aluminate sodalite Cd4Al6O12S, neutral Vac_O, 46-atom cell, from the pure elements; LDA (remark: doubtful: it includes the strain energy of another functional's geometry); ΔE_f: 5.90 eV
Zn7S2Se5 (No. 8), neutral Vac_Zn (site 6 of 7), 42-atom cell, from the pure elements; PBEsol; ΔE_f: 3.84 eV
KTaO3 (No. 12), neutral Vac_K, 30-atom cell, from the pure elements; MACE-MPA-0 (machine-learned potential); ΔE_f: 2.24 eV
Au5Ag3In6Sn2 (No. 25), neutral Au_In (site 4 of 4), 32-atom cell, from the pure elements; LDA (remark: doubtful: it includes the strain energy of another functional's geometry); ΔE_f: 0.90 eV
Mo2Ir5Pt (No. 38), neutral Vac_Ir (site 2 of 3), 32-atom cell, from the pure elements; PBEsol; ΔE_f: 2.22 eV
Sc3PtC (No. 74), neutral Pt_Sc (15-fold site), 30-atom cell, from the pure elements; HSE06 (remark: doubtful: it includes the strain energy of another functional's geometry); ΔE_f: 0.01 eV
Ga6PAs4Sb (No. 8), neutral Vac_As (site 4 of 4), 36-atom cell, from the pure elements; r2SCAN; ΔE_f: 3.27 eV
Mg5Pd4In4 (No. 2), neutral Mg_In, 26-atom cell, from the pure elements; r2SCAN (remark: doubtful); ΔE_f: -0.24 eV
GaAl4P2As3 (R3m), neutral As vacancy (site 3 of 3), 70-atom cell, from the pure elements; r2SCAN (remark: doubtful); ΔE_f: 3.98 eV
Mg3Hf2 (No. 166), neutral Vac_Mg (next to 12 Mg), 35-atom cell, Mg-rich; r2SCAN; ΔE_f: 0.84 eV
NbMoO4 (No. 119), neutral Nb_Mo, 30-atom cell, from the pure elements; SOGGA11 (remark: doubtful: it includes the strain energy of another functional's geometry); ΔE_f: -2.48 eV
Mg4SnSiO8 (C2/m), neutral Si-on-Mg antisite (4-fold site), 28-atom cell, from the pure elements; r2SCAN; ΔE_f: 4.61 eV